Calculated properties

α-cristobalite SiO2(101) with 4.9 single Si-OH groups per nm², reaction O-H* + BCl3 → O-BCl2* + HCl (first ligand exchange), 1.63 nm² surface cell by HSE06-D3(BJ)//r2SCAN+rVV10 (remark: not checked against measurements) => ΔE_ads before reaction (negative if bound) -0.74 eV, reaction energy from separated reactants to separated products, best site found -0.71 eV